Simulation summary

We ran rev-vdW-DF2 on F$_2$Ge (Pnma) and found that its structural energy difference relative to the P212121 form is 12.73 meV/atom. When low quartz (O$_2$Si) is calculated with BKS (force field), the structural energy difference relative to the P212121 form is -56.81 meV/atom.